- zircon-type TaBO₄, electrons: r²SCAN + SOC thermopower S with 1e+18 carriers/cm³ at 600 K -845 μV/K, thermopower S with 1e+19 carriers/cm³ at 600 K -647 μV/K, thermopower S with 1e+20 carriers/cm³ at 600 K -448 μV/K, thermopower S with 1e+21 carriers/cm³ at 600 K -249 μV/K
- PdS₂O₈ (#12), electrons: r²SCAN + SOC (remark: The undoped crystal's own electrons and holes change the coefficient by 10 μV/K or more up to 10¹⁸ per cm³ at 900 K, and the second set's often at heavier doping and lower temperature too. Those values hang on the gap, and on giving electrons and holes the same relaxation time. r2SCAN usually makes a gap too narrow. HSE06 gives these bands a gap of 2.83 eV) thermopower S with 1e+18 carriers/cm³ at 600 K -752 μV/K, thermopower S with 1e+19 carriers/cm³ at 600 K -554 μV/K, thermopower S with 1e+20 carriers/cm³ at 600 K -357 μV/K, thermopower S with 1e+21 carriers/cm³ at 600 K -169 μV/K
- NaSi (#15), electrons: HSE06 + SOC thermopower S with 1e+18 carriers/cm³ at 600 K -635 μV/K, thermopower S with 1e+19 carriers/cm³ at 600 K -438 μV/K, thermopower S with 1e+20 carriers/cm³ at 600 K -250 μV/K, thermopower S with 1e+21 carriers/cm³ at 600 K -100 μV/K
- cubic antiperovskite Ca₃PN, holes: r²SCAN + SOC thermopower S with 1e+18 carriers/cm³ at 600 K 565 μV/K, thermopower S with 1e+19 carriers/cm³ at 600 K 368 μV/K, thermopower S with 1e+20 carriers/cm³ at 600 K 185 μV/K, thermopower S with 1e+21 carriers/cm³ at 600 K 62 μV/K